## ScInSb4Se8Br2, nanosheet
rev-vdW-DF2 results
remark: doubtful: it includes the strain energy of another functional's geometry
energy of mixing from InSb2Se4Br and ScSb2Se4Br as such sheets: 8.713 meV/atom